Relaxed structures from a DFT study of the reaction AsH3(g) → AsH2* + H* (dissociative adsorption) at the two atoms of one dimer (bare Si and bare Si) on clean Si(001)-2×1, with one Sb atom just under the site

They can include metastable forms and reference structures, such as a clean host or a free molecule. Learned potentials proposed many of the starting structures, and made any amorphous part.

A slab (AsH35SbSi111, net moment 1 μB), relaxed in r2SCAN+rVV10 with the first 64 atoms held:
148
Lattice="15.3748 0 0 0 15.3748 0 0 0 25" pbc="T T F"
H 1.922 0.789 6
H 5.766 0.789 6
H 9.609 0.789 6
H 13.453 0.789 6
H 1.922 3.055 6
H 5.766 3.055 6
H 9.609 3.055 6
H 13.453 3.055 6
H 1.922 4.633 6
H 5.766 4.633 6
H 9.609 4.633 6
H 13.453 4.633 6
H 1.922 6.899 6
H 5.766 6.899 6
H 9.609 6.899 6
H 13.453 6.899 6
H 1.922 8.476 6
H 5.766 8.476 6
H 9.609 8.476 6
H 13.453 8.476 6
H 1.922 10.742 6
H 5.766 10.742 6
H 9.609 10.742 6
H 13.453 10.742 6
H 1.922 12.32 6
H 5.766 12.32 6
H 9.609 12.32 6
H 13.453 12.32 6
H 1.922 14.586 6
H 5.766 14.586 6
H 9.609 14.586 6
H 13.453 14.586 6
Si 1.922 1.922 6.968
Si 5.766 1.922 6.968
Si 9.609 1.922 6.968
Si 13.453 1.922 6.968
Si 1.922 5.766 6.968
Si 5.766 5.766 6.968
Si 9.609 5.766 6.968
Si 13.453 5.766 6.968
Si 1.922 9.609 6.968
Si 5.766 9.609 6.968
Si 9.609 9.609 6.968
Si 13.453 9.609 6.968
Si 1.922 13.453 6.968
Si 5.766 13.453 6.968
Si 9.609 13.453 6.968
Si 13.453 13.453 6.968
Si 0 1.922 8.327
Si 3.844 1.922 8.327
Si 7.687 1.922 8.327
Si 11.531 1.922 8.327
Si 0 5.766 8.327
Si 3.844 5.766 8.327
Si 7.687 5.766 8.327
Si 11.531 5.766 8.327
Si 0 9.609 8.327
Si 3.844 9.609 8.327
Si 7.687 9.609 8.327
Si 11.531 9.609 8.327
Si 0 13.453 8.327
Si 3.844 13.453 8.327
Si 7.687 13.453 8.327
Si 11.531 13.453 8.327
Si 3.882 0.002 9.697
Si 11.581 0 9.676
Si 15.354 -0.001 9.676
Si 3.859 3.84 9.675
Si 7.637 3.847 9.673
Si 11.583 3.841 9.681
Si 15.344 3.842 9.687
Si 3.858 7.693 9.686
Si 7.642 7.688 9.689
Si 11.575 7.688 9.679
Si 15.34 7.688 9.677
Si 3.877 11.531 9.682
Si 7.641 11.53 9.68
Si 11.569 11.529 9.694
Si 15.347 11.532 9.69
Si 7.651 15.373 9.694
Si 9.604 3.817 10.914
Si 9.612 7.703 10.942
Si 9.593 11.53 10.946
Si 9.626 15.37 10.94
Si 1.921 0.002 10.964
Si 1.92 3.839 10.967
Si 1.905 7.693 10.966
Si 1.932 11.534 10.961
Si 5.749 3.816 11.112
Si 13.463 3.839 11.146
Si 5.749 7.721 11.137
Si 13.457 7.688 11.126
Si 5.762 11.538 11.132
Si 13.46 11.535 11.145
Si 13.469 15.368 11.113
Si 5.772 0.007 11.162
Si 9.697 5.75 12.196
Si 1.929 1.92 12.29
Si 9.623 1.915 12.259
Si 1.885 5.766 12.275
Si 1.924 9.615 12.284
Si 9.622 9.612 12.292
Si 1.932 13.454 12.282
Si 9.62 13.451 12.276
Si 13.486 1.901 12.527
Si 5.578 5.762 12.455
Si 13.472 5.771 12.538
Si 13.482 9.606 12.536
Si 13.479 13.463 12.54
Si 5.771 1.935 12.575
Si 5.748 9.63 12.566
Si 5.758 13.449 12.556
Si 11.443 1.804 13.731
Si 0.116 1.813 13.802
Si 3.737 2.032 13.819
Si 7.829 2.024 13.81
Si 3.66 5.659 13.823
Si 11.429 5.849 13.759
Si 0.098 5.869 13.811
Si 0.112 9.508 13.81
Si 11.467 9.522 13.799
Si 3.725 9.727 13.822
Si 7.784 9.804 13.819
Si 3.738 13.349 13.812
Si 7.795 13.356 13.798
Si 0.118 13.561 13.802
Si 11.455 13.566 13.794
Sb 7.75 5.648 13.903
Si 2.876 0.002 14.528
Si 2.844 7.705 14.532
Si 0.978 11.535 14.526
Si 10.572 11.547 14.544
Si 8.704 15.368 14.506
Si 0.948 3.84 14.553
Si 8.802 7.88 14.596
Si 10.746 3.806 14.754
Si 10.923 0.016 15.226
Si 0.651 -0.001 15.253
Si 3.18 3.837 15.283
Si 0.623 7.69 15.262
Si 11.015 7.683 15.251
Si 3.197 11.541 15.27
Si 8.346 11.583 15.281
Si 8.426 3.65 15.501
H 13.565 3.862 16.485
As 12.091 3.81 16.769
H 12.005 2.611 17.663
H 11.942 4.932 17.752
